Calculations on the initial uptake of (2,4-dimethylpentadienyl)(ethylcyclopentadienyl)ruthenium with no inhibitor on clean TiN(100) vs. a-SiO2 with 4.1 OH/nm² (precursor at 10 Pa) with transition-state theory on rev-vdW-DF2//r²SCAN+rVV10 (no better than guessing on published processes) (remark: this method missed its lab check on sticking probabilities; first steps on ideal surfaces, not a film's selectivity; one patch of a glass that a learned potential made; the limits are for a further step that takes 1 s or no time; the slab has a lower form; this approach missed its lab check on selectivity; uptake on SiO2 is rough; uptake on TiN(100) may be too high) yield a lower limit of lg(r_TiN(100)/r_SiO2) at 150 °C of -10.3, a lower limit of lg(r_TiN(100)/r_SiO2) at 250 °C of -2.9, a lower limit of lg(r_TiN(100)/r_SiO2) at 350 °C of -4.1, an upper limit of the base-10 logarithm of the uptake rate on TiN(100) relative to SiO2 at 150 °C of 2.4, an upper limit of the base-10 logarithm of the uptake rate on TiN(100) relative to SiO2 at 250 °C of 1.2 and an upper limit of the base-10 logarithm of the uptake rate on TiN(100) relative to SiO2 at 350 °C of 0.0.